Calculated properties

According to r2SCAN+rVV10//rev-vdW-DF2, IrI₃ adsorbed on Si-terminated IrSi(011) (axes b < a < c) (remark: the same calculation in rev-vdW-DF2 missed its lab check on binding energies) has a harmonic free energy of adsorption at 10 Pa (200 °C) of -4.12 eV, a harmonic free energy of adsorption at 10 Pa (300 °C) of -3.82 eV and a harmonic free energy of adsorption at 10 Pa (400 °C) of -3.52 eV. At the rev-vdW-DF2//r2SCAN+rVV10 level, the etch step (*Ge)(*GeH)2GeH + H2O(g) → (*Ge)(*GeH)GeH(OH) + *GeH2 (H2O breaking the Ge-Ge chain bond) on Ge(110) with a monolayer of H (one on each outermost Ge atom) (lateral cell size: 1.36 nm²) (remark: not checked against measurements) shows an adsorption energy before reaction (negative if bound) of -0.13 eV and a reaction energy (from the separated reactants to the product) of 0.97 eV. According to DFT-r2SCAN, an O atom (of a hydroxyl; neighbours In at 2.08 Å (which has 6 O), In at 2.17 Å (6 O), In at 2.18 Å (6 O); H at 1.058 Å; 1.06 Å from the defect) at interstitial H (charge -1; as a hydroxyl; nearest metals Ga at 2.5 Å, Ga at 2.5 Å, In at 2.5 Å, In at 2.6 Å and In at 2.7 Å) in amorphous In-Ga oxide (In:Ga = 3:1) (remark: not checked against measurements; a learned potential made the glass; metals trap two of the electrons, and in HSE06 such forms are almost never as stable as charge +1; without the cell's charged background, about 0.2 eV higher per unit of positive charge; with the core hole its sign may differ) has an initial-state O 1s binding-energy shift (relative to its element's mean in the defect-free film) of 0.35 eV and an initial-state O 1s binding-energy shift (relative to the same atom without the defect) of 0.36 eV. At the r2SCAN+rVV10 level, Pca21-phase ZrO₂ doped with 3.12% Al and 3.12% Ga (cation-site basis) and containing 1.56% compensating O vacancies (O-site basis) (zero pressure, single Zr₃₀AlGaO₆₃ SQS realization, lowest switching path found with all atoms free to move independently, 32 f.u.) (remark: not checked against measurements) shows a switching barrier of 24.8 meV per formula unit. According to DFT-HSE06, interstitial H near the interface of HfO₂/SiO₂ on Si(110) (2.7 Å into the amorphous SiO2 from interface 4, the lower (110) face of Si against SiO2, bonded to 1 O at charge +1, bonded to 1 H at charge -1) (remark: one site in one model; the defect moves or rebonds away from this site; its depth differs with its charge; this method missed its lab check) has an effective correlation energy U (charge 0) of -0.05 eV. At the DFT-HSE06 level, B on Si's site next to C on Si's site in beta-Si3N4 (space group P63/m) (charge 0, spin 1/2, about C1 symmetry, nucleus: N with 3 Si at 1.74 to 1.75 Å, 2.76 Å from the atom with the most spin) shows a net p spin on the atom (in its PAW sphere) of 0.049 electrons. At the G₀W₀@r2SCAN + r2SCAN relaxation energies level, interstitial Ar in cubic diamond (C) (remark: the carriers may be the host's own; a lower state may be missing; an unsure finite-size correction; the host's gap may be too narrow; not converged with the cell's size; not checked against measurements) shows a transition level above valence band (+2/+1) of 1.10 eV. At the r2SCAN+rVV10 level, Pt(111) + 7.5 Br/nm² (adsorbed on the bare surface) (in-plane supercell area: 0.80 nm2) (remark: a rebuilt layer, which a real surface needn't reach; from a provisional projection; r2SCAN+rVV10's magnetism here may be an artefact) shows a mean ICOHP of the intact back bonds to Pt before the modification (surface Pt bonded to 1 Br of the added atoms) of -1.08 eV and a mean ICOHP of the intact back bonds to Pt after the modification (surface Pt bonded to 1 Br of the added atoms) of -1.08 eV. According to r2SCAN on r2SCAN+rVV10 geometries, a C atom (in C3H8HfN; bonded to 3 H and C) of the adsorbed product of the step O-H* + (O)2Hf(NEtMe)2* → (O)3Hf(NEtMe)* + HNEtMe (earlier: Hf(NEtMe)4 binds at O-H and loses NEtMe as HNEtMe, then the grafted group loses NEtMe as HNEtMe to another O-H) on amorphous SiO2 with 4.1 OH per nm² (coverage 0.69 per nm²) (remark: one small patch, and a learned potential made the glass; the surface is metastable, as it has a lower form; the product may have lower forms) has a Bader charge of C (ground state) of 0.05 e, a Bader charge of C (with the core hole, counting its charge) of -1.07 e and an adsorbate's gain of Bader electrons with the core hole (which overstates the charge transfer) of 0.10. According to HISS, interstitial Hf in Si-I (μ_tot(q = +2) = 2 μB, μ_tot(q = +1) = 3 μB) (remark: the spin is unsure; such values missed their lab check) has a vertical emission energy if radiative (electron capture at charge +2) of 0.80 eV, a vertical photoionization energy (electron release from charge +1) of 0.97 eV, a vertical emission energy if radiative (hole capture at charge +1) of 0.45 eV and a vertical photoionization energy (hole release from charge +2) of 0.62 eV. According to LAK on r2SCAN geometries, an O atom (bonded to 2 In and 1 Zn; 3.73 Å from the defect) at interstitial H (charge -1; as a hydroxyl; nearest metals Zn at 2.4 Å, In at 2.5 Å, Zn at 2.5 Å, Zn at 2.9 Å and Ga at 3.1 Å) in a-InGaZnO₄ at a low density of 4.75 g/cm³ (remark: such values missed their lab check; a learned potential made the glass; metals trap two of the electrons, and in HSE06 such forms are almost never as stable as charge +1) has a quadrupole coupling C_Q of ¹⁷O of 4.15 MHz. According to RPBE//r2SCAN+rVV10, the reaction O-ZnEt* + OH → O-Zn(OH)* + Et (ligand's substitution by a radical; following O-H* + ZnEt2 → O-ZnEt* + C2H6; the grafted Zn is bonded to one O and one OH of the surface) on hydroxylated wurtzite ZnO(0001) surface with a bridging OH density of 5.6 nm⁻² (1.08 nm² simulation cell) (remark: not checked against measurements; no saddle was found; the polar slab has an unscreened field; the surface has already gained unpaired spins) has an activation barrier (from the adsorbed state) of 0.27 eV.